Simulation summary

Compound	Space group	Case	Functional	Remark	C_Q(¹¹⁵In) [MHz]	N↑ − N↓ in the atom's Voronoi cell [electrons]
bixbyite In2O3	Ia-3	Co on In's site, charge -1, spin 3/2, on the In site with 6 O at a mean 2.19 Å, about C2 symmetry, nucleus: In with 6 O at 2.16 to 2.21 Å, 3.78 Å from the atom with the most spin, mean of 2 alike	r²SCAN on HSE06 geometries	-	146	0.002
indium gallium zinc oxide (InGaZnO₄)	#10	complex formed by a Li atom occupying a Zn lattice site and a W atom occupying an In lattice site, Ga and Zn ordered in rows, charge +1, spin 1/2, on the In site with 6 O at a mean 2.19 Å, about C1 symmetry, nucleus: In with 6 O at 2.14 to 2.26 Å, 3.34 Å from the atom with the most spin	r²SCAN on HSE06 geometries	sensitive to the k-mesh	149	0.019